Simulation summary

Rh₃NdSi₂ in Imma, #74 by r2SCAN meta-GGA (remark: metallic, and in good metals electrons carry most of the heat) -> bulk modulus divided by modulus of rigidity 1.82, P-wave velocity VP 6.02 km/s, transverse elastic wave velocity vt 3.39 km/s, average sound speed v_avg 3.77 km/s, Debye temperature 444 K, minimum lattice thermal conductivity κ_min 1.1 W m⁻¹ K⁻¹
Pd₃CoY₄ in Pmm2, #25 by r2SCAN meta-GGA (remark: metallic, and in good metals electrons carry most of the heat) -> bulk modulus divided by modulus of rigidity 2.94, P-wave velocity VP 4.11 km/s, transverse elastic wave velocity vt 1.99 km/s, average sound speed v_avg 2.23 km/s, Debye temperature 238 K, minimum lattice thermal conductivity κ_min 0.58 W m⁻¹ K⁻¹
Ti3NbAl3 in P63/m by r2SCAN meta-GGA (remark: metallic, and in good metals electrons carry most of the heat) -> bulk modulus divided by modulus of rigidity 1.80, P-wave velocity VP 7.02 km/s, transverse elastic wave velocity vt 3.97 km/s, average sound speed v_avg 4.42 km/s, Debye temperature 518 K, minimum lattice thermal conductivity κ_min 1.3 W m⁻¹ K⁻¹
Cu₂Pd₃Sr in P6/mmm, #191 by r2SCAN meta-GGA (remark: metallic, and in good metals electrons carry most of the heat) -> bulk modulus divided by modulus of rigidity 2.26, P-wave velocity VP 4.61 km/s, transverse elastic wave velocity vt 2.43 km/s, average sound speed v_avg 2.72 km/s, Debye temperature 312 K, minimum lattice thermal conductivity κ_min 0.78 W m⁻¹ K⁻¹
Y₂ON in C2/c, #15 by r2SCAN meta-GGA (remark: metallic, and in good metals electrons carry most of the heat) -> bulk modulus divided by modulus of rigidity 1.45, P-wave velocity VP 7.21 km/s, transverse elastic wave velocity vt 4.32 km/s, average sound speed v_avg 4.78 km/s, Debye temperature 588 K, minimum lattice thermal conductivity κ_min 1.5 W m⁻¹ K⁻¹
RhTe₆Br₃ in R-3c, #167 by r2SCAN+rVV10 -> bulk modulus divided by modulus of rigidity 2.47, P-wave velocity VP 2.46 km/s, transverse elastic wave velocity vt 1.26 km/s, average sound speed v_avg 1.41 km/s, Debye temperature 134 K, minimum lattice thermal conductivity κ_min 0.28 W m⁻¹ K⁻¹
RuLa₂Ca₂ in P4/mmm, #123 by r2SCAN meta-GGA (remark: metallic, and in good metals electrons carry most of the heat) -> bulk modulus divided by modulus of rigidity 2.11, P-wave velocity VP 3.72 km/s, transverse elastic wave velocity vt 2.01 km/s, average sound speed v_avg 2.24 km/s, Debye temperature 202 K, minimum lattice thermal conductivity κ_min 0.40 W m⁻¹ K⁻¹
ZrScCa₂O₆ in P2₁/c, #14 by r2SCAN meta-GGA (remark: metallic, and in good metals electrons carry most of the heat) -> bulk modulus divided by modulus of rigidity 2.48, P-wave velocity VP 7.44 km/s, transverse elastic wave velocity vt 3.81 km/s, average sound speed v_avg 4.27 km/s, Debye temperature 543 K, minimum lattice thermal conductivity κ_min 1.5 W m⁻¹ K⁻¹